Calculated properties

Task: estimate the MACE-MPA-0 (machine-learned potential) result for TiMoH [Cm] ((100) in-plane biaxial strain of -2.4%).
Answer: volume 11 Å³/atom

Q: What does MACE-MPA-0 (machine-learned potential) give for La2FeAlO6 [I4/m]?
A: The volume is 12 Å³/atom.